Calculated properties

crystal; symmetry; functional; remark; result
YNiGeSi; Cmcm; PET-OMat-S (machine-learned potential); -; "Voigt–Reuss–Hill shear modulus 53.73 GPa; aggregate Young's modulus Y (VRH) 138.2 GPa; ν_H 0.286; polycrystalline longitudinal elastic wave velocity v_l 5.439 km s⁻¹; v_t (polycrystal) 2.976 km s⁻¹; Debye temperature Θ_D from the average sound velocity 384.3 K"
orthorhombic MoW₃O₁₂; Pmm2; LAK; doubtful: it includes the strain energy of another functional's geometry; formation energy from the elements -2.34 eV per atom